Formula; Space group; System; Functional; Remark; Result
YAG (Y3Al5O12); Ia-3d; Co on Al's site, on the 16a site with 6 O neighbours at a mean 1.92 Å; r2SCAN meta-GGA; this charge state isn't settled; QTAIM charge of the Co atom with the defect in the +2 charge state 1.83 e
magnesium aluminate spinel; -; Co_i center; r2SCAN meta-GGA; -; "QTAIM charge of the Co atom with the defect in the +4 charge state 1.62 e; QTAIM charge of the Co atom with the defect in the +3 charge state 1.39 e; QTAIM charge of the Co atom with the defect in the +2 charge state 1.25 e; QTAIM charge of the Co atom with the defect in the +1 charge state 0.67 e; QTAIM charge of the Co atom with the defect in the 0 charge state -0.16 e; QTAIM charge of the Co atom with the defect in the -1 charge state -0.76 e"
rhombohedral bismuth(III) selenide; R-3m; Co_i center; r2SCAN+rVV10; -; "QTAIM charge of the Co atom with the defect in the +2 charge state 0.77 e; QTAIM charge of the Co atom with the defect in the +1 charge state 0.61 e"